[PBE0-D3(BJ)//ωB97X-D3(BJ)] gas-phase ligand exchange TaCp(CO)4 + AlCl3 → TaCl(CO)4 + AlCpCl2 (remark: not checked against measurements): ΔrH(298 K) = 135.2 kJ/mol
[ωB97M-V//ωB97X-D3(BJ)] formation of [RhH(acac)F] from [Rh(acac)] and HF by gas-phase oxidative addition, acac: acetylacetonate (remark: this method missed its lab check on transition metals' reaction enthalpies; a ground state's spin is unsure): ΔrH(298 K) = -76.9 kJ/mol, reaction Gibbs energy ΔrG at 100 °C and 1 bar = -20.9 kJ/mol, reaction Gibbs energy ΔrG at 200 °C and 1 bar = -5.7 kJ/mol, reaction Gibbs energy ΔrG at 300 °C and 1 bar = 9.4 kJ/mol, reaction Gibbs energy ΔrG at 400 °C and 1 bar = 24.4 kJ/mol
[r²SCAN-D4//ωB97X-D3(BJ)] gas-phase conversion of Hf(CH₃O)₄ to Hf(NH₂NH)(CH₃O)₃ via protonolysis by N₂H₄ with release of CH₃OH (remark: the same calculation in ωB97M-V missed its lab check on transition metals' reaction enthalpies): ΔrH(298 K) = 41.2 kJ/mol
[PBE0-D3(BJ)//ωB97X-D3(BJ)] gas-phase conversion of RuF₅ to Ru(HCOO)F₄ via protonolysis by HCOOH with release of HF (remark: the same calculation in ωB97M-V missed its lab check on transition metals' reaction enthalpies): ΔrH(298 K) = -84.5 kJ/mol
[PBE0-D3(BJ)//ωB97X-D3(BJ)] NiCl + SiCl₄ abstraction channel of the gas-phase NiCl₂ + SiCl₃ reaction (remark: the same calculation in ωB97M-V missed its lab check on transition metals' reaction enthalpies): ΔrH(298 K) = -86.4 kJ/mol
[ωB97M-V//ωB97X-D3(BJ)] exchange reaction TaH₂(CH₃)Cl₂(g) + SiH₄(g) → TaH₃Cl₂(g) + SiH₃CH₃(g) (remark: not checked against measurements): ΔrH(298 K) = -4.8 kJ/mol, reaction Gibbs energy ΔrG at 100 °C and 1 bar = -10.2 kJ/mol, reaction Gibbs energy ΔrG at 200 °C and 1 bar = -12.2 kJ/mol, reaction Gibbs energy ΔrG at 300 °C and 1 bar = -14.4 kJ/mol, reaction Gibbs energy ΔrG at 400 °C and 1 bar = -16.5 kJ/mol
[PBE0-D3(BJ)//ωB97X-D3(BJ)] gas-phase reaction MoH2Cp2 + Si(NH2)(OSiH3)3 → MoH(NHSi(OSiH3)3)Cp2 + H2, second reactant: a molecular model of an amino group on oxide; surface modeled: silicon oxynitride (remark: not checked against measurements): ΔrH(298 K) = 25.0 kJ/mol
[r²SCAN-D4//ωB97X-D3(BJ)] SiH₂I₂ + SiH₂Cl₂ → SiH₂ISiHCl₂ + HI (silylation, gas phase) (remark: not checked against measurements): ΔrH(298 K) = 73.3 kJ/mol
[PBE0-D3(BJ)//ωB97X-D3(BJ)] the gas-phase reaction Mo(cyclo[CH2CHCHCHCHCHCH])(CO)2 + Si(OH)(OSiH3)3 → MoH(OSi(OSiH3)3)(cyclo[CH2CHCHCHCHCHCH])(CO)2, second reactant: a molecular model of a lone silanol; surface modeled: silica (remark: not checked against measurements; the path may end in a higher isomer of the product): ΔrH(298 K) = -75.0 kJ/mol
[PBE0-D3(BJ)//ωB97X-D3(BJ)] gas-phase conversion of TaClI₄ to TaCl₂I₃ via protonolysis by HCl with release of HI (remark: the same calculation in ωB97M-V missed its lab check on transition metals' reaction enthalpies): ΔrH(298 K) = -13.9 kJ/mol
[PBE0-D3(BJ)//ωB97X-D3(BJ)] exchange reaction GeCl₄(g) + GeH₄(g) → GeHCl₃(g) + GeH₃Cl(g) (remark: not checked against measurements): ΔrH(298 K) = -6.9 kJ/mol
[PW6B95-D3(BJ)//ωB97X-D3(BJ)] the gas-phase ligand exchange YCp3 + AlH3 → YHCp2 + AlH2Cp (remark: not checked against measurements): ΔrH(298 K) = 99.7 kJ/mol
[PW6B95-D3(BJ)//ωB97X-D3(BJ)] the gas-phase protolysis Ta(CH3)3Cl2 + HCOOH → Ta(HCOO)(CH3)3Cl + HCl (remark: the same calculation in ωB97M-V missed its lab check on transition metals' reaction enthalpies): ΔrH(298 K) = 18.1 kJ/mol
[r²SCAN-D4//ωB97X-D3(BJ)] gas-phase conversion of Ta(CH₃)₃Cl₂ to Ta(NH₂NH)(CH₃)₃Cl via protonolysis by N₂H₄ with release of HCl (remark: the same calculation in ωB97M-V missed its lab check on transition metals' reaction enthalpies): ΔrH(298 K) = 15.3 kJ/mol
[PW6B95-D3(BJ)//ωB97X-D3(BJ)] gas-phase protolysis Rh(C2H4)2(acac) + HI → Rh(C2H4)2I + Hacac, Hacac: acetylacetone (enol), acac: acetylacetonate (remark: the same calculation in ωB97M-V missed its lab check on transition metals' reaction enthalpies): ΔrH(298 K) = 25.1 kJ/mol
[PBE0-D3(BJ)//ωB97X-D3(BJ)] the gas-phase abstraction Ti(CH3)Cl3 + O → Ti(CH2)Cl3 + OH (remark: the same calculation in ωB97M-V missed its lab check on transition metals' reaction enthalpies): ΔrH(298 K) = -19.8 kJ/mol